Simulation summary

the reaction TaBr2* → TaBr* + Br* on Si-terminated TaSi2(10-12) by RPBE//rev-vdW-DF2 => E$_a$ from the adsorbed reactant 0.20 eV
the reaction Rh(EtCp)(cod)* → Rh(cyclo[CCH2CH2CHCHCH2CH2CH])(EtCp)* + H* on Rh(211), cod: 1,5-cyclooctadiene by r2SCAN+rVV10//rev-vdW-DF2 (remark: the same calculation in rev-vdW-DF2 missed its lab check; the slab's lower magnetic state isn't used) => E$_a$ from the adsorbed reactant 0.46 eV, E$_{TS}$ relative to the gas-phase reactant -3.43 eV
decomposition of adsorbed Mo(NH$_2$)(HI)I to adsorbed Mo(NH$_2$)I and HI over the Mo/N-terminated (001) surface of β-Mo$_2$N by rev-vdW-DF2 (remark: this method missed its lab check) => E$_a$ from the adsorbed reactant 0.32 eV
the reaction COH* → CO* + H* on Ru(0001) by rev-vdW-DF2 (remark: this method missed its lab check) => E$_a$ from the adsorbed reactant 1.00 eV